compound & symmetry & system & method & remark & result \\
\hline
ZrSi$_{2}$ & Cmcm & vacancy-assisted gallium migration, Si-site substitution with a V_Si partner, c < a < b setting & DFT (r2SCAN) & - & Bader charge on Ga at the saddle point -0.29 e; magnetic moment of Ga at the transition state 0 Bohr magnetons; defect relaxation volume in the saddle-point configuration 0.3 Å3; d$_{min}$(Ga-Si) at the TS 2.59 Å; d$_{min}$(Ga-Zr) at the TS 2.84 Å \\
cubic Y$_{2}$O$_{3}$ & - & pair made of zirconium at the yttrium position and hafnium at the yttrium position, charge +1, spin 1/2, on the Y site with 6 O at a mean 2.28 Å and the Y site with 6 O at a mean 2.28 Å, about C1 symmetry, nucleus: Y with 6 O at 2.24 to 2.36 Å, 3.83 Å from the atom with the most spin & hybrid DFT (HSE06) & - & Voronoi atomic spin population ρ 0.084 electrons; s-projected spin magnetization within the atom's PAW sphere 0.002 electrons; p-orbital spin population in the atom's PAW sphere 0.012 electrons; d-orbital spin population in the atom's PAW sphere 0.042 electrons; f component of the site's PAW-sphere spin magnetisation 0.004 electrons \\
a-In$_{2}$O$_{3}$ & - & O atom (bonded to 3 In at 2.05 to 2.08 Å), pristine structure from quench run 7 & HSE06 on r2SCAN geometries & such values missed their lab check; a learned potential made the glass & oxygen-17 quadrupolar coupling C_Q 6.15 MHz \\
otherwise unpassivated InN(10$\bar{1}$0) surface & - & reaction H* + H* → H2(g) (recombinative desorption) at two bonded surface atoms (In-H and N-H), 1.61 nm² supercell & transition-state theory on rev-vdW-DF2//r2SCAN+rVV10 & r2SCAN+rVV10 missed its lab check on barriers & common logarithm of the reaction rate constant over the barrier (s⁻¹) at T = 400 °C -3.2; common logarithm of the reaction rate constant over the barrier (s⁻¹) at T = 550 °C -0.2; common logarithm of the reaction rate constant over the barrier (s⁻¹) at T = 700 °C 1.9 \\
hydroxyl-terminated α-Al$_{2}$O$_{3}$(0001) at a bridging OH coverage of 15.3 nm⁻² & - & intact adsorbed Mo(NtBu)2(NMe2)2, at a coverage of 0.73/nm² & r2SCAN on r2SCAN+rVV10 geometries & - & adsorbate-induced vacuum level shift relative to the adsorbate-free surface -0.09 eV \\
reaction Ru(acac)2(CO)2* → Ru(acac)(CO)2* + acac* on Al-terminated RuAl(100) & - & acac: acetylacetonate & harmonic transition-state theory on optB88-vdW//rev-vdW-DF2 & the same calculation in rev-vdW-DF2 missed its lab check on barriers; the barrier may be far too high, as the path may not begin at the reactant's lowest pose & decadic logarithm of the forward rate coefficient in s⁻¹ at 200 °C 2.0; decadic logarithm of the forward rate coefficient in s⁻¹ at 300 °C 3.9; decadic logarithm of the forward rate coefficient in s⁻¹ at 400 °C 5.3 \\
B3 AlSb & - & zinc interstitial defect, electrically neutral, 1x10^20 defects/cc & PBEsol (partly with r2SCAN force constants) + T-matrix and Boltzmann transport & the same calculation in r2SCAN missed its lab check & lattice contribution to thermal conductivity at 300 K including boundary scattering with L$_{b}$ = 20 nm 3.85 W/m-K; lattice contribution to thermal conductivity at 300 K including boundary scattering with L$_{b}$ = 100 nm 7.48 W/m-K; lattice contribution to thermal conductivity at 300 K including boundary scattering with L$_{b}$ = 1000 nm 13.1 W/m-K \\
the aqueous equilibrium [La(C6H5O2)(H2O)7]²⁺ ⇌ [La(C6H4O2)(H2O)6]⁺ + H2O + H⁺ & - & ligand, in any protonation state: catecholate & PBE0-D3(BJ)/SMD//B3LYP-D4 with 12 explicit outer waters & the same calculation in ωB97M-V/SMD missed its lab check; the method's mean absolute error on like measurements is 2.2 log units & acid dissociation exponent at 25 °C 2.3 \\
[Ba(H$_{3}$SiO$_{4}$)(H$_{2}$O)$_{8}$]+ in aqueous media & - & capped square antiprismatic, singlet, ligand bound by 1 OH, protonated at O ×2 and coordinated O; ligand, in any protonation state: silicate & B3LYP-D4/C-PCM with no outer waters & - & highest harmonic vibrational frequency 3851 cm-1 \\
I-exchanged Si(110):H (one H per top Si atom) with 7.2 H per nm² converted to I & - & removal of one surface atom as SiI2(g), 1.25 nm² supercell & HSE06//r2SCAN+rVV10 & not checked against measurements; a rebuilt layer, which a real surface needn't reach; an upper bound & ΔE$_{rem}$ (minimum over sites found, any ligands supplied by the surface) 3.49 eV \\
2H-WSe$_{2}$ (P63/mmc) with a substitutional S_Se density of 6.7×10²⁰ cm⁻³ (2.08% of the Se sublattice) & - & non-SOC calculation, bulk layered phase, ordered array of charge-neutral dopants, undoped lattice constants from r2SCAN+rVV10 & r2SCAN on r2SCAN+rVV10 geometries & not checked against measurements & host-band free-carrier count per dopant 0.00 \\
rutile SnO$_{2}$ & - & pair made of zinc at the tin position and tantalum at the tin position, charge 0, spin 1/2, about Cs symmetry, nucleus: Sn with 6 O at 2.01 to 2.14 Å, 2.14 Å from the atom with the most spin & DD-PBE0 on HSE06 geometries & the isotropic part lacks core polarization & Fermi contact term of the ¹¹⁹Sn hyperfine interaction 140 MHz; anisotropic part (A∥ − a)/2 of the ¹¹⁹Sn hyperfine interaction 5.42 MHz \\